First-principles data

We ran r²SCAN+rVV10 on an unsupported (001) nanosheet comprising 6 cationic layers of m-ZrO2 (P21/c) (each surface carrying 4 added H2O per 27 Å²) (remark: not checked against measurements) and found that its average net Bader charge of surface H2O not coordinated to any cation is -0.01 e, its average M–H2O bond length for surface H2O coordinated to 1 cation is 2.32 Å and its average q_Bader of surface H2O bound to 1 cation is 0.00 e.

We ran r²SCAN+rVV10 on a free-standing (100) film of 8 cation layers cut from tetragonal (P42/nmc) Hf0.5Zr0.5O2 (indexed on a 3.6 × 3.6 × 5.2 Å cell, Hf and Zr in alternate planes, with 4 H2O taken up on each face per 37 Å² cell) (remark: not checked against measurements) and found that its average net Bader charge of surface H2O not coordinated to any cation is 0.00 e.

We ran r²SCAN+rVV10 on an unsupported (010) nanosheet comprising 6 cationic layers of orthorhombic Pca21-HfO2 (polar axis along c, 3 H2O adsorbed on each surface per 26 Å² cell) (remark: not checked against measurements; some molecules are loosely bound and turn easily; sensitive to the arrangement of H) and found that its mean Bader charge of H2O bound to no cations (at the face with the higher vacuum level) is 0.00 e.